Calculated properties

formula  space group  system  theory  result  lab value
PbSe2  #205  on the lattice of PbS2  DFT (r2SCAN)  theoretical Eg (direct) 0.575 eV  -
anatase TiO2  -  -  hybrid DFT (HSE06)  theoretical Eg (direct) 3.987 eV  smallest direct gap 3.5 eV (anatase)
Sr4MgS5  #139  -  hybrid DFT (HSE06)  theoretical Eg (direct) 3.267 eV  -
alpha-SrSiO3  C2/c  +1.6% biaxial strain in the (100) plane, other dimensions held  hybrid DFT (HSE06)  theoretical Eg (direct) 6.322 eV; energy relative to the unstrained structure 4.382 meV atom⁻¹; average of the two in-plane principal stresses (tension taken as positive) 2.810 GPa  -
GePb2Te3  #164  -  hybrid DFT (HSE06)  theoretical Eg (direct) 1.028 eV; polycrystalline shear modulus in the Voigt-Reuss-Hill approximation 31.43 GPa; modulus of elasticity (Hill average) 76.54 GPa; c11 84.14 GPa; c12 16.83 GPa; c13 32.86 GPa  -
ZnYGaSe2STe  #1  -  hybrid DFT (HSE06)  theoretical Eg (direct) 2.129 eV  -
Bi2O2Se  #139  +1.2% shear strain between [100] and [001]  hybrid DFT (HSE06)  theoretical Eg (direct) 2.137 eV  -
BeZn3S2Se2  #35  -  PBEsol+U+SOC  theoretical Eg (direct) 2.253 eV  -
zinc-blende GaN  -  at 12 GPa  hybrid DFT (HSE06)  theoretical Eg (direct) 3.450 eV  GaN (zincblende, F-43m) at ambient pressure: band gap 3.3 eV (0 K)
NbIrPb  #216  -  r²SCANh  theoretical Eg (direct) 1.997 eV  -
LiBeN  #194  -  hybrid DFT (HSE06)  theoretical Eg (direct) 5.275 eV  -
Cs2Li3At5  #12  +1.2% biaxial strain in the (100) plane  SG4  theoretical Eg (direct) 2.799 eV  -